## 4H-SiC, As_Si-P_Si, in its lowest form at each charge
HSE06 results
remark: the pair may not be bound; its two charges lie on unlike sites or axes; not checked against measurements
CTL (+2/0) referenced to the valence band edge, cell volume changed hydrostatically by -1.5%: 2.890 eV
CTL (+2/0) referenced to the valence band edge, cell volume changed hydrostatically by +1.5%: 2.762 eV
(+2/0) charge transition level above the VBM at -2% biaxial strain in the (001) plane: 2.872 eV
(+2/0) charge transition level above the VBM at +2% biaxial strain in the (001) plane: 2.535 eV
ε(+2/0) − E_VBM for the lowest-energy orientation under [100] uniaxial stress at -1% strain: 2.758 eV
ε(+2/0) − E_VBM for the lowest-energy orientation under [100] uniaxial stress at +1% strain: 2.734 eV

## rhombohedral LaAlO3 [R-3c], Mg_Al-V_O, in its lowest form at each charge
HSE06 results
remark: rough, as the host's stress is far from linear; the supercell may bias an open shell's anisotropy; not checked against measurements
CTL (+1/0) referenced to the valence band edge, cell volume changed hydrostatically by -1.5%: 3.645 eV
CTL (+1/0) referenced to the valence band edge, cell volume changed hydrostatically by +1.5%: 3.649 eV
(+1/0) charge transition level above the VBM at +2% biaxial strain in the (001) plane: 3.561 eV
ε(+1/0) − E_VBM for the lowest-energy orientation under [100] uniaxial stress at -1% strain: 3.559 eV
ε(+1/0) − E_VBM for the lowest-energy orientation under [100] uniaxial stress at +1% strain: 3.591 eV

## monoclinic ZrO2 [P21/c], vanadium substituting for zirconium, in its lowest form at each charge
HSE06 results
remark: the supercell may bias an open shell's anisotropy; not checked against measurements
CTL (+1/0) referenced to the valence band edge, cell volume changed hydrostatically by -1.5%: 1.750 eV
CTL (+1/0) referenced to the valence band edge, cell volume changed hydrostatically by +1.5%: 1.825 eV
(+1/0) charge transition level above the VBM at -2% biaxial strain in the (001) plane: 1.990 eV
(+1/0) charge transition level above the VBM at +2% biaxial strain in the (001) plane: 1.716 eV
defect level E(+1/0) − Ev, uniaxially stressed along [100] to -1% strain: 1.825 eV
defect level E(+1/0) − Ev, uniaxially stressed along [100] to +1% strain: 1.751 eV

## cubic Sc2O3 [Ia-3], Mg_Sc-Zr_Sc, in its lowest form at each charge
HSE06 results
remark: the pair may not be bound; not checked against measurements
CTL (0/-2) referenced to the valence band edge, cell volume changed hydrostatically by -1.5%: 5.472 eV
CTL (0/-2) referenced to the valence band edge, cell volume changed hydrostatically by +1.5%: 5.375 eV
defect level (0/-2) above Ev with -2% biaxial strain in the (001) plane, in the energetically preferred orientation: 5.431 eV
defect level (0/-2) above Ev with +2% biaxial strain in the (001) plane, in the energetically preferred orientation: 5.263 eV
ε(0/-2) − E_VBM for the lowest-energy orientation under [110] uniaxial stress at -1% strain: 5.416 eV
ε(0/-2) − E_VBM for the lowest-energy orientation under [110] uniaxial stress at +1% strain: 5.387 eV